Task: estimate the PBEsol+DMFT result for Ba2Ni2As2N (P-1).
Answer: highest long-lived on-site d-electron moment in the paramagnetic (PM) phase 0.109 μ_B, largest instantaneous d-shell magnetic moment 1.084 μ_B and mass enhancement m*/m 1.241